{"formula": "BaCuInSe3", "sg": "Cmcm", "xc": "r2SCAN+rVV10", "field gradient Vzz (Ba) [×10²¹ V/m²]": -1.52, "field gradient's asymmetry (Ba)": 0.15, "quadrupole coupling size (Ba) [MHz]": 8.69, "highest NQR line (Ba) [MHz]": 4.36, "field gradient Vzz (Cu) [×10²¹ V/m²]": -1.48, "field gradient's asymmetry (Cu)": 0.67}
{"formula": "Co3 Mg3 Si8", "sg": "No. 216", "xc": "DFT (r2SCAN)", "electrons outside the atoms per formula unit": 0.17}